Relaxed structures from a DFT study of Ni substituting for Ru at the coincidence interface of RuAl(110) with Si-terminated 3C-SiC(111)

They can include metastable forms and reference structures, such as a clean host or a free molecule. Learned potentials proposed many of the starting structures, and made any amorphous part.

A periodic cell (Al78C80NiRu77Si80), relaxed in r2SCAN with the first 66 atoms held:
316
Lattice="-8.9482 8.4365 0 -5.9655 -12.6547 0 -0.5415 -0.1772 22.9711" pbc="T T T"
Si -8.289 -10.577 20.204
Si -5.266 -9.76 20.234
Si -10.53 -8.459 20.198
Si -4.512 -6.818 20.2
Si -12.781 -6.377 20.186
Si -9.772 -5.571 20.23
Si -6.78 -4.674 20.187
Si -14.988 -4.277 20.176
Si -3.815 -3.89 20.176
Si -11.979 -3.455 20.225
Si -9.026 -2.583 20.207
Si -6.049 -1.75 20.206
Si -3.044 -0.958 20.249
Si -11.249 -0.465 20.199
Si -8.294 0.38 20.213
Si -5.274 1.254 20.211
Si -10.504 2.497 20.154
Si -7.533 3.328 20.23
Si -9.776 5.386 20.202
Si -7.515 -7.658 20.253
C -7.003 -9.369 20.807
C -9.242 -7.257 20.842
C -3.278 -5.556 20.793
C -11.516 -5.171 20.834
C -8.513 -4.281 20.769
C -5.529 -3.414 20.829
C -2.553 -2.675 20.818
C -10.742 -2.168 20.755
C -12.961 -0.067 20.777
C -10.011 0.809 20.804
C -7.011 1.589 20.839
C -9.258 3.713 20.79
C -6.299 4.602 20.774
C -8.579 6.693 20.828
C -6.235 -6.356 20.936
C -13.73 -3.068 20.883
C -7.768 -1.312 20.882
C -4.812 -0.457 20.858
C -1.851 0.372 20.894
C -4.04 2.533 20.858
Ru -6.372 -0.106 22.499
Ru -6.388 -4.475 22.636
Ru -15.377 -4.432 22.608
Ru -3.488 -0.151 22.619
Ru -9.481 -8.559 22.699
Ru -6.478 -8.618 22.744
Ru -3.326 -4.41 22.695
Ru -9.369 -4.341 22.678
Ru -9.439 -0.077 22.74
Al -11.008 1.851 22.734
Al -10.937 -6.439 22.801
Ru -12.351 -4.352 22.76
Al -4.968 -2.362 22.795
Al -2.024 -2.256 22.817
Al -10.909 -2.214 22.808
Al -7.884 -2.237 22.832
Al -7.847 1.945 22.787
Ru -6.439 4.141 22.818
Al -7.944 6.161 22.79
Al -7.885 -10.7 22.891
Al -7.975 -6.51 22.857
Al -4.991 -6.472 22.894
Al -13.923 -2.303 22.874
Ru -12.575 -0.149 22.872
Al -4.851 2.02 22.853
Ru -9.382 3.953 22.886
Al -7.37 -4.186 1.832
Al -4.392 -4.206 1.838
Ru -5.881 -2.087 1.836
Ru -8.901 2.179 1.822
Ru -8.886 6.319 1.837
Ru -5.906 -10.548 1.912
Al -10.323 -8.413 1.908
Al -7.416 -8.411 1.865
Ru -11.861 -6.307 1.897
Ru -8.899 -6.273 1.892
Ru -5.919 -6.305 1.932
Al -13.36 -4.205 1.902
Al -10.406 -4.172 1.912
Ru -11.874 -2.061 1.891
Ru -8.871 -2.089 1.86
Ru -2.935 -2.066 1.864
Al -10.333 0.018 1.906
Al -7.377 0.026 1.861
Al -4.422 0.017 1.851
Al -1.398 -0.001 1.887
Ru -11.868 2.103 1.905
Ru -5.879 2.125 1.855
Ru -2.896 2.095 1.907
Al -4.479 -8.422 1.988
Al -7.352 4.245 1.99
Al -10.455 4.252 1.955
Al -7.376 -10.545 4.04
Ru -8.868 -8.427 3.993
Ru -5.93 -8.428 4.028
Al -10.378 -6.309 4.012
Al -7.401 -6.303 4.016
Al -4.412 -6.316 4.042
Ru -14.851 -4.216 3.997
Ru -11.883 -4.203 4.002
Ru -8.879 -4.19 3.97
Ru -5.892 -4.193 3.965
Ru -2.947 -4.203 4.006
Al -13.366 -2.09 4.038
Al -10.385 -2.083 3.998
Al -7.387 -2.085 3.985
Al -4.4 -2.087 4.004
Al -1.431 -2.1 4.001
Ru -11.868 0.025 4.019
Ru -8.88 0.031 3.977
Ru -5.899 0.014 3.96
Ru -2.912 0.007 3.987
Al -10.375 2.13 4.012
Al -7.411 2.13 3.979
Al -4.409 2.118 4.008
Ru -8.903 4.234 4.004
Ru -5.883 4.23 4.001
Al -7.407 6.334 4
Al -10.373 -8.432 6.082
Al -7.392 -8.437 6.124
Al -4.42 -8.415 6.122
Ru -11.888 -6.313 6.109
Ru -8.873 -6.314 6.107
Al -13.379 -4.203 6.107
Al -10.378 -4.202 6.056
Al -7.394 -4.198 6.057
Al -4.412 -4.208 6.116
Ru -11.876 -2.08 6.148
Ru -8.903 -2.089 6.095
Ru -5.894 -2.108 6.098
Al -10.382 0.025 6.105
Al -7.398 0.014 6.072
Al -4.404 0.001 6.067
Al -1.425 0.002 6.117
Ru -8.9 2.137 6.136
Ru -5.923 2.116 6.092
Ru -2.913 2.097 6.117
Al -10.387 4.232 6.118
Al -7.403 4.229 6.074
Ru -8.895 6.331 6.147
Ru -5.9 -10.536 6.175
Ru -5.913 -6.318 6.152
Ru -2.903 -2.106 6.152
Ru -11.865 2.139 6.157
Ru -8.902 -4.216 8.138
Al -7.413 -2.103 8.136
Al -4.447 2.098 8.134
Ru -8.899 -8.452 8.183
Al -10.364 -6.334 8.155
Ru -5.942 -4.252 8.201
Ru -14.86 -4.239 8.244
Ru -11.85 -4.207 8.169
Al -10.398 -2.056 8.232
Al -4.397 -2.145 8.237
Ru -8.885 0.044 8.195
Ru -5.875 -0.008 8.156
Ru -2.941 -0.039 8.242
Al -7.381 2.112 8.228
Ru -8.865 4.248 8.236
Ru -5.93 4.215 8.177
Al -7.415 -10.558 8.262
Ru -5.907 -8.392 8.262
Al -7.432 -6.344 8.286
Al -4.427 -6.303 8.297
Ru -2.904 -4.202 8.275
Al -13.337 -2.079 8.291
Al -1.42 -2.105 8.342
Ru -11.885 0.084 8.251
Al -10.358 2.142 8.32
Al -7.398 6.358 8.284
Al -10.438 -8.486 10.129
Al -7.449 -8.517 10.203
Al -7.529 -4.217 10.185
Al -4.512 -4.214 10.159
Al -13.249 -4.132 10.188
Al -10.324 -4.099 10.196
Al -7.313 0 10.17
Al -10.392 0.078 10.23
Al -10.253 4.203 10.227
Al -7.364 4.271 10.214
Al -4.437 -8.447 10.288
Ru -11.806 -6.327 10.346
Ru -8.855 -2.066 10.284
Ru -5.977 -2.116 10.263
Al -4.449 -0.118 10.27
Al -1.501 0.033 10.258
Ni -5.798 2.011 10.303
Ru -5.904 -10.567 10.381
Ru -9.066 -6.325 10.383
Ru -3.049 2.089 10.36
Ru -11.817 -2.059 10.457
Ru -8.708 2.074 10.525
Ru -11.95 2.216 10.651
Ru -6.077 -6.298 10.823
Ru -8.822 6.523 10.766
Ru -2.892 -2.306 10.851
Si -12.734 -6.374 12.548
Si -10.404 2.411 12.532
Si -8.297 -10.533 12.601
Si -5.365 -9.77 12.588
Si -4.505 -6.826 12.609
Si -9.744 -5.497 12.585
Si -15.005 -4.177 12.613
Si -3.851 -3.775 12.649
Si -11.997 -3.291 12.62
Si -9.036 -2.531 12.619
Si -6.067 -1.645 12.574
Si -11.315 -0.58 12.633
Si -8.324 0.487 12.639
Si -5.323 1.347 12.596
Si -7.626 3.258 12.611
Si -10.539 -8.453 12.686
Si -7.583 -7.568 12.657
Si -6.782 -4.619 12.676
Si -3.113 -0.767 12.691
Si -9.809 5.44 12.662
C -3.279 -5.503 13.132
C -6.277 -6.342 13.205
C -11.509 -5.056 13.199
C -2.585 -2.513 13.212
C -6.341 4.579 13.236
C -8.523 6.729 13.164
C -7.071 -9.268 13.287
C -9.299 -7.185 13.309
C -8.518 -4.23 13.286
C -5.552 -3.36 13.288
C -13.748 -2.983 13.315
C -7.789 -1.241 13.265
C -4.835 -0.372 13.275
C -13.039 -0.072 13.273
C -1.819 0.429 13.29
C -10.069 0.748 13.3
C -4.061 2.534 13.336
C -9.322 3.766 13.297
C -10.727 -2.166 13.404
C -7.04 1.66 13.354
Si -3.297 -5.536 15.105
Si -11.517 -5.087 15.124
Si -6.315 4.593 15.145
Si -8.538 6.712 15.127
Si -7.059 -9.293 15.173
Si -9.286 -7.199 15.192
Si -6.284 -6.364 15.156
Si -8.531 -4.24 15.17
Si -5.558 -3.386 15.167
Si -13.759 -2.983 15.179
Si -2.594 -2.544 15.158
Si -10.758 -2.152 15.229
Si -7.793 -1.272 15.162
Si -4.824 -0.409 15.168
Si -13.021 -0.056 15.159
Si -1.825 0.411 15.176
Si -10.039 0.78 15.171
Si -7.041 1.661 15.201
Si -4.061 2.515 15.205
Si -9.302 3.757 15.165
C -5.033 -5.101 15.735
C -11.041 4.189 15.748
C -6.546 -10.99 15.799
C -8.776 -8.882 15.831
C -5.796 -8.049 15.793
C -11.034 -6.782 15.769
C -8.017 -5.942 15.783
C -13.263 -4.691 15.763
C -10.265 -3.856 15.819
C -7.282 -2.976 15.793
C -4.311 -2.119 15.778
C -12.509 -1.734 15.815
C -1.326 -1.304 15.759
C -9.514 -0.885 15.828
C -6.542 -0.028 15.825
C -3.554 0.815 15.817
C -11.776 1.221 15.764
C -8.795 2.066 15.789
C -5.799 2.925 15.817
C -8.049 5.022 15.765
Si -6.544 -10.995 17.686
Si -8.776 -8.884 17.713
Si -5.789 -8.062 17.698
Si -11.029 -6.79 17.672
Si -8.021 -5.953 17.69
Si -5.04 -5.113 17.652
Si -13.258 -4.689 17.666
Si -10.268 -3.852 17.705
Si -7.284 -2.987 17.681
Si -4.308 -2.144 17.681
Si -12.502 -1.734 17.696
Si -1.327 -1.318 17.678
Si -9.517 -0.883 17.695
Si -6.541 -0.029 17.705
Si -3.557 0.808 17.703
Si -11.765 1.213 17.663
Si -8.779 2.059 17.677
Si -5.795 2.926 17.692
Si -11.031 4.173 17.657
Si -8.042 5.008 17.672
C -8.274 -10.59 18.324
C -5.284 -9.765 18.321
C -10.514 -8.469 18.302
C -7.508 -7.629 18.341
C -4.546 -6.794 18.299
C -12.773 -6.376 18.291
C -9.766 -5.549 18.319
C -6.767 -4.691 18.288
C -15.003 -4.263 18.29
C -3.812 -3.843 18.275
C -12.014 -3.441 18.313
C -9.006 -2.579 18.314
C -6.035 -1.727 18.319
C -3.061 -0.895 18.334
C -11.252 -0.468 18.291
C -8.273 0.374 18.321
C -5.283 1.235 18.325
C -10.52 2.478 18.267
C -7.531 3.313 18.309
C -9.777 5.425 18.287

A periodic cell (Al78C80NiRu77Si80), relaxed in r2SCAN with the first 66 atoms held:
316
Lattice="-8.9482 8.4365 0 -5.9655 -12.6547 0 -0.5415 -0.1772 22.9711" pbc="T T T"
Si -8.289 -10.577 20.204
Si -5.266 -9.76 20.234
Si -10.53 -8.459 20.198
Si -4.512 -6.818 20.2
Si -12.781 -6.377 20.186
Si -9.772 -5.571 20.23
Si -6.78 -4.674 20.187
Si -14.988 -4.277 20.176
Si -3.815 -3.89 20.176
Si -11.979 -3.455 20.225
Si -9.026 -2.583 20.207
Si -6.049 -1.75 20.206
Si -3.044 -0.958 20.249
Si -11.249 -0.465 20.199
Si -8.294 0.38 20.213
Si -5.274 1.254 20.211
Si -10.504 2.497 20.154
Si -7.533 3.328 20.23
Si -9.776 5.386 20.202
Si -7.515 -7.658 20.253
C -7.003 -9.369 20.807
C -9.242 -7.257 20.842
C -3.278 -5.556 20.793
C -11.516 -5.171 20.834
C -8.513 -4.281 20.769
C -5.529 -3.414 20.829
C -2.553 -2.675 20.818
C -10.742 -2.168 20.755
C -12.961 -0.067 20.777
C -10.011 0.809 20.804
C -7.011 1.589 20.839
C -9.258 3.713 20.79
C -6.299 4.602 20.774
C -8.579 6.693 20.828
C -6.235 -6.356 20.936
C -13.73 -3.068 20.883
C -7.768 -1.312 20.882
C -4.812 -0.457 20.858
C -1.851 0.372 20.894
C -4.04 2.533 20.858
Ru -6.372 -0.106 22.499
Ru -6.388 -4.475 22.636
Ru -15.377 -4.432 22.608
Ru -3.488 -0.151 22.619
Ru -9.481 -8.559 22.699
Ru -6.478 -8.618 22.744
Ru -3.326 -4.41 22.695
Ru -9.369 -4.341 22.678
Ru -9.439 -0.077 22.74
Al -11.008 1.851 22.734
Al -10.937 -6.439 22.801
Ru -12.351 -4.352 22.76
Al -4.968 -2.362 22.795
Al -2.024 -2.256 22.817
Al -10.909 -2.214 22.808
Al -7.884 -2.237 22.832
Al -7.847 1.945 22.787
Ru -6.439 4.141 22.818
Al -7.944 6.161 22.79
Al -7.885 -10.7 22.891
Al -7.975 -6.51 22.857
Al -4.991 -6.472 22.894
Al -13.923 -2.303 22.874
Ru -12.575 -0.149 22.872
Al -4.851 2.02 22.853
Ru -9.382 3.953 22.886
Al -7.365 -4.18 1.832
Al -4.383 -4.198 1.841
Ru -5.877 -2.08 1.837
Ru -8.897 2.188 1.821
Ru -8.882 6.328 1.837
Ru -5.9 -10.541 1.91
Al -10.316 -8.407 1.905
Al -7.411 -8.406 1.865
Ru -11.856 -6.3 1.898
Ru -8.893 -6.268 1.892
Ru -5.913 -6.297 1.932
Al -13.352 -4.198 1.896
Al -10.399 -4.167 1.912
Ru -11.867 -2.054 1.889
Ru -8.865 -2.082 1.861
Ru -2.929 -2.058 1.864
Al -10.327 0.025 1.908
Al -7.376 0.033 1.855
Al -4.416 0.024 1.851
Al -1.394 0.006 1.888
Ru -11.861 2.113 1.907
Ru -5.877 2.132 1.855
Ru -2.892 2.102 1.904
Al -4.471 -8.414 1.987
Al -10.452 4.262 1.958
Al -7.348 4.254 1.99
Ru -5.9 0.03 3.949
Al -7.364 -10.533 4.035
Ru -8.858 -8.414 3.99
Ru -5.914 -8.414 4.023
Al -10.365 -6.296 4.008
Al -7.39 -6.292 4.014
Al -4.399 -6.3 4.039
Ru -14.829 -4.203 3.986
Ru -11.871 -4.191 4.001
Ru -8.868 -4.176 3.97
Ru -5.881 -4.182 3.963
Ru -2.935 -4.183 4.014
Al -13.347 -2.075 4.032
Al -10.374 -2.069 3.997
Al -7.372 -2.073 3.988
Al -4.39 -2.069 4.005
Al -1.42 -2.082 4.008
Ru -11.852 0.041 4.021
Ru -8.867 0.045 3.981
Ru -2.9 0.022 3.987
Al -10.362 2.146 4.017
Al -7.404 2.147 3.985
Al -4.399 2.13 4.004
Ru -8.895 4.247 4.005
Ru -5.872 4.244 3.996
Al -7.4 6.343 4
Al -4.408 0.028 6.035
Al -10.363 -8.409 6.076
Al -7.366 -8.418 6.109
Al -4.4 -8.397 6.12
Ru -11.873 -6.289 6.102
Ru -8.858 -6.292 6.103
Ru -5.892 -6.296 6.148
Al -13.367 -4.185 6.112
Al -10.362 -4.181 6.061
Al -7.378 -4.176 6.053
Al -4.388 -4.18 6.118
Ru -11.853 -2.065 6.149
Ru -8.883 -2.065 6.092
Ru -5.868 -2.086 6.103
Al -10.363 0.046 6.11
Al -7.37 0.035 6.085
Al -1.388 0.026 6.083
Ru -5.904 2.139 6.09
Ru -2.901 2.106 6.122
Ru -8.883 2.158 6.148
Al -7.389 4.248 6.07
Al -10.381 4.26 6.124
Ru -5.875 -10.52 6.157
Ru -2.89 -2.046 6.184
Ru -11.851 2.162 6.157
Ru -8.879 6.348 6.152
Ru -8.879 -4.187 8.139
Al -7.383 -2.069 8.124
Ni -2.913 0.025 8.143
Al -4.439 2.159 8.132
Al -7.359 -10.52 8.206
Ru -8.866 -8.424 8.155
Al -10.345 -6.303 8.153
Ru -14.892 -4.23 8.245
Ru -11.839 -4.188 8.178
Ru -5.922 -4.231 8.188
Al -10.365 -2.04 8.244
Ru -5.783 0.009 8.157
Ru -11.859 0.093 8.25
Ru -8.854 0.059 8.202
Al -7.349 2.136 8.241
Ru -8.851 4.269 8.234
Ru -5.918 4.279 8.164
Ru -5.88 -8.367 8.255
Al -7.409 -6.318 8.275
Al -4.402 -6.285 8.295
Ru -2.891 -4.17 8.291
Al -13.315 -2.066 8.284
Al -4.357 -2.116 8.255
Al -1.421 -2.092 8.344
Al -10.347 2.156 8.322
Al -7.391 6.389 8.29
Al -10.364 -8.463 10.114
Al -7.433 -8.498 10.188
Al -7.495 -4.204 10.179
Al -4.525 -4.213 10.166
Al -13.244 -4.116 10.187
Al -10.292 -4.072 10.197
Ru -5.952 -2.094 10.248
Al -1.515 0.003 10.226
Al -10.376 0.081 10.237
Al -7.252 0.059 10.177
Ru -2.912 2.044 10.245
Al -10.229 4.2 10.234
Al -7.341 4.273 10.21
Al -4.413 -8.438 10.286
Ru -8.794 -2.04 10.304
Al -4.388 -0.095 10.265
Ru -5.753 2.104 10.343
Ru -5.884 -10.54 10.353
Ru -11.789 -6.311 10.356
Ru -9.043 -6.301 10.37
Ru -11.794 -2.052 10.456
Ru -8.764 2.079 10.533
Ru -11.959 2.221 10.642
Ru -6.072 -6.293 10.816
Ru -8.823 6.559 10.782
Ru -2.887 -2.376 10.899
Si -10.408 2.396 12.533
Si -8.338 -10.548 12.565
Si -5.373 -9.779 12.578
Si -7.605 -7.586 12.645
Si -4.515 -6.835 12.608
Si -12.747 -6.393 12.556
Si -9.759 -5.52 12.577
Si -15.023 -4.211 12.623
Si -12.007 -3.305 12.614
Si -9.05 -2.547 12.626
Si -6.076 -1.665 12.573
Si -11.326 -0.593 12.634
Si -5.37 1.32 12.623
Si -7.618 3.238 12.616
Si -10.59 -8.503 12.672
Si -6.795 -4.638 12.678
Si -3.861 -3.796 12.666
Si -3.129 -0.791 12.706
Si -8.343 0.472 12.652
Si -9.828 5.421 12.668
C -3.288 -5.521 13.141
C -6.295 -6.362 13.2
C -11.521 -5.071 13.192
C -2.599 -2.531 13.235
C -8.538 6.706 13.171
C -7.091 -9.291 13.263
C -9.33 -7.218 13.289
C -8.533 -4.249 13.283
C -5.566 -3.38 13.293
C -13.765 -2.998 13.299
C -7.8 -1.258 13.264
C -4.85 -0.395 13.285
C -13.051 -0.086 13.27
C -1.836 0.417 13.278
C -10.087 0.732 13.307
C -4.08 2.504 13.342
C -9.327 3.75 13.297
C -6.364 4.57 13.258
C -10.74 -2.18 13.405
C -7.074 1.641 13.389
Si -3.305 -5.547 15.108
Si -11.527 -5.099 15.121
Si -8.549 6.698 15.133
Si -7.072 -9.307 15.157
Si -9.301 -7.216 15.18
Si -6.294 -6.377 15.152
Si -8.541 -4.253 15.168
Si -5.568 -3.399 15.17
Si -13.771 -2.994 15.17
Si -2.604 -2.555 15.167
Si -10.768 -2.163 15.23
Si -7.803 -1.284 15.165
Si -4.834 -0.424 15.174
Si -13.032 -0.066 15.157
Si -1.837 0.403 15.169
Si -10.052 0.77 15.177
Si -7.061 1.65 15.222
Si -4.072 2.501 15.203
Si -9.31 3.746 15.168
Si -6.329 4.586 15.154
C -5.044 -5.114 15.736
C -6.556 -11 15.792
C -8.786 -8.893 15.826
C -5.808 -8.063 15.786
C -11.043 -6.791 15.77
C -8.029 -5.956 15.776
C -13.273 -4.7 15.758
C -10.275 -3.867 15.817
C -7.293 -2.988 15.793
C -4.321 -2.132 15.786
C -12.52 -1.745 15.81
C -1.336 -1.311 15.762
C -9.523 -0.896 15.83
C -6.553 -0.041 15.832
C -3.564 0.802 15.819
C -11.787 1.21 15.768
C -8.812 2.057 15.803
C -5.81 2.916 15.822
C -11.049 4.178 15.753
C -8.061 5.012 15.774
Si -6.55 -11.001 17.681
Si -8.781 -8.89 17.709
Si -5.796 -8.069 17.694
Si -11.034 -6.796 17.672
Si -8.028 -5.961 17.686
Si -5.046 -5.12 17.652
Si -13.264 -4.694 17.664
Si -10.273 -3.859 17.704
Si -7.29 -2.994 17.682
Si -4.315 -2.151 17.685
Si -12.509 -1.741 17.694
Si -1.333 -1.322 17.679
Si -9.523 -0.889 17.696
Si -6.547 -0.037 17.709
Si -3.562 0.802 17.703
Si -11.773 1.206 17.665
Si -8.789 2.054 17.684
Si -5.801 2.921 17.695
Si -11.037 4.166 17.66
Si -8.049 5.002 17.677
C -8.279 -10.596 18.322
C -5.289 -9.77 18.32
C -10.519 -8.474 18.302
C -7.513 -7.635 18.339
C -4.553 -6.801 18.299
C -12.778 -6.381 18.291
C -9.77 -5.554 18.319
C -6.773 -4.698 18.287
C -15.008 -4.267 18.29
C -3.818 -3.85 18.277
C -12.019 -3.446 18.312
C -9.011 -2.585 18.314
C -6.041 -1.733 18.322
C -3.066 -0.9 18.336
C -11.258 -0.475 18.291
C -8.279 0.368 18.324
C -5.288 1.229 18.326
C -10.528 2.472 18.272
C -7.537 3.308 18.313
C -9.783 5.421 18.29
